First-principles data

Co$_2$Pt$_2$Ni$_3$ [I4/mmm]; PBEsol; net moment: 0.8 μB per atom
Sc$_5$Ga$_3$N$_8$ [P2/m]; evGW0@PBEsol; calculated widest gap near the Fermi level: 2.255 eV; calculated gap between filled and empty levels: 2.255 eV
BaCa$_3$Ge$_2$ [Pmc2$_1$]; r²SCAN+D3(BJ); energy of formation: -0.7 eV per atom
Ag2ZnSiS4 [Pc], Cu substituting for Zn, 1 in 4; PBEsol+D3(BJ) (remark: doubtful); net spin moment of the cell: 0.349 μB; largest spin moment on one atom: 0.079 μB
PtS$_2$O$_8$ [C2/m], neutral oxygen vacancy (site 3 of 3), 33 atoms per supercell, pure elements as reference; r²SCAN+rVV10; defect formation energy: 2.5 eV
SrCa$_5$Ag$_6$ [P2/m], neutral strontium on the calcium site (site 3 of 3), supercell of 24 atoms; r²SCAN; density of states within about 0.4 eV of the Fermi level: 0.663 states/eV per atom
W$_2$Pt$_3$Pd [Pmm2], (110) surface plane, 4.5 Å thick film; mBEEF; density of states within about 0.2 eV of the Fermi level: 0.811 states/eV per atom
HfZrCSb [P$\bar{3}$m1], neutral hafnium vacancy, 32 atoms per supercell, pure elements as reference; SG4 (remark: doubtful: it includes the strain energy of another functional's geometry); defect formation energy: 4.3 eV